Formula	Symmetry	Method	Result
hexagonal CaAl₂O₄	-	GW (G0W0 from r²SCAN)	calculated lowest direct bandgap 7.35 eV; Z(VBM) 0.80; quasi-particle pole strength at the conduction band bottom 0.86
Ba(NO₂)₂·H₂O	P6₅	DFT (r2SCAN)	m_h* (∥ c) 14 m_e
PuNb₂O₈	C2/m	r²SCAN+U	6d orbital population per Pu atom (occupied states) 1.5; occupied Pu 6d band centre relative to the VBM -3.77 eV; 5f orbital population per Pu atom (occupied states) 4.8; occupied Pu 5f band centre relative to the VBM -1.83 eV; 4d orbital population per Nb atom (occupied states) 2.5; occupied Nb 4d band centre relative to the VBM -3.60 eV
Sr3Sn2Ge2	Immm	DFT (r2SCAN)	4p orbital population per Ge atom (occupied states) 3.2; barycentre of the filled part of the Ge 4p band referenced to the Fermi energy -2.97 eV
KHgCl₃	C2/m	hybrid DFT (HSE06)	calculated VBM–CBM gap 3.96 eV
CrRhP	Pnma	DFT (r2SCAN)	44 component of the elastic stiffness tensor in Voigt notation 92.5 GPa; 55 component of the elastic stiffness tensor in Voigt notation 94.9 GPa; 66 component of the elastic stiffness tensor in Voigt notation 105 GPa
Y2RhIrGe2	Pmc21	DFT (r2SCAN)	interband ε_2 at 0.5 eV 33; interband ε_2 at 0.75 eV 27; interband ε_2 at 1 eV 27; interband ε_2 at 1.25 eV 24; interband ε_2 at 1.5 eV 19; interband ε_2 at 2 eV 13
V₆Ga₂N	I4/mmm	DFT (r2SCAN)	V 3d projected DOS at the Fermi level (states/eV per V atom) 0.78; Ga 4s projected DOS at the Fermi level (states/eV per Ga atom) 0.011; Ga 4p projected DOS at the Fermi level (states/eV per Ga atom) 0.14; N 2p projected DOS at the Fermi level (states/eV per N atom) 0.10
ordered Ba₀.₅Sr₀.₅AuSb	P3̄m1	r²SCAN+rVV10	solar absorptance α_s (opaque) 57 %; daylight transmission at 10 nm thickness 20 %; width of the hyperbolic region 0.00 eV; mean imaginary dielectric constant ε₂ due to interband transitions at wavelengths of 800 to 2500 nm 8.5
D1a WNi₄	-	DFT (r2SCAN)	unscreened Drude ħω_p 3.29 eV; lowest bare plasma energy over all polarisations 2.95 eV; lowest bulk plasmon energy 15.16 eV; solar absorptance α_s (opaque) 38 %; daylight transmission at 10 nm thickness 10 %; width of the hyperbolic region 0.00 eV
NaTlCuI₃	P2₁/m	r²SCAN+rVV10	principal component of the electric field gradient at the sodium site -0.125 ×10²¹ V/m²; quadrupole asymmetry parameter for sodium 0.57; unsigned quadrupole coupling constant (QCC) of Na 0.313 MHz; frequency of the uppermost Na NQR line 0.165 MHz; principal component of the electric field gradient at the thallium site 5.25 ×10²¹ V/m²; quadrupole asymmetry parameter for thallium 0.82
C₅H₅NO₅S	P2₁2₁2₁	r²SCAN+rVV10	d_NN(C–H) 1.08 Å; d_NN(C–O) 1.20 Å; d_NN(O–S) 1.43 Å; d_NN(C–N) 1.47 Å